DFT results

- SrCdO2 (R-3m): HSE06 computed least direct gap 3.66 eV, density 6.50 g/cm³, energy above competing phases 23 meV/atom